Simulation summary

r2SCAN meta-GGA run on Hf₂In in I4/mmm, #139 finished: shear modulus = 42.3 GPa, Young's modulus = 113 GPa, Poisson ratio = 0.34, density = 11.9 g/cm³, hydrostatic bulk modulus = 114 GPa, universal anisotropy index = 9.9
r2SCAN meta-GGA run on CoGaNbRu in F4̄3m, #216 finished: magnetic moment = 0.00 μB/atom